First-principles data

- Si(100)-(2×1), with one Cl on each dimer atom, one impact of a neutral 35 eV Ar atom, incident along the normal, aimed at a point 0.1 Å from the highest atom, which is Cl, on a line that passes 0.10 Å from Cl 1.9 Å above the top and 0.67 Å from Si at the top, slab at 0 K, at the moment of the greatest force on the projectile: r²SCAN+rVV10 on r²SCAN geometries (remark: not checked against measurements; one trajectory, not a mean) system potential energy measured from that of the unperturbed target and the free projectile 18.69 eV
- bare Pt(111), one impact of a neutral 4 eV Xe atom, incident at 45° from the normal, on a line that passes 1.53 Å from Pt at the top and 1.54 Å from Pt at the top, slab at 0 K, at the moment of the greatest force on the projectile: RPBE on r²SCAN geometries (remark: not checked against measurements; one trajectory, not a mean) system potential energy measured from that of the unperturbed target and the free projectile 2.30 eV
- fluorinated monoclinic HfO₂(1̄11) with 18.3 × 10¹⁴ F atoms/cm², one impact of a neutral 35 eV Ar atom, incident along the normal, aimed at a point 0.1 Å from the middle of the widest gap between the top atoms, on a line that passes 1.73 Å from F 1.0 Å above the top and 1.85 Å from F 0.3 Å above the top, slab at 0 K, at the moment of the greatest force on the projectile: r2SCAN (remark: not checked against measurements; one trajectory, not a mean) system potential energy measured from that of the unperturbed target and the free projectile 25.30 eV
- free sheet of graphene, one impact of a neutral 35 eV Ar atom, incident along the normal, on a line that passes 1.10 Å from C at the top and 1.11 Å from C at the top, slab at 0 K, at the moment of the greatest force on the projectile: r²SCAN+rVV10 on r²SCAN geometries (remark: not checked against measurements; one trajectory, not a mean) system potential energy measured from that of the unperturbed target and the free projectile 17.67 eV